Simulation summary

formula	system	functional	remark	oxygen-17 quadrupolar coupling C_Q [MHz]
amorphous InGaZnO4 of low density (4.75 g/cm³)	O atom (bonded to 2 In and 1 Ga; 2.79 Å from the defect) at interstitial H (charge -1; as H on metal; nearest metals Ga at 1.5 Å, In at 3.0 Å, Ga at 3.2 Å, Ga at 3.4 Å and Ga at 3.5 Å)	LAK on r²SCAN geometries	such values missed their lab check; a learned potential made the glass; usually not the lowest form at this charge	4.50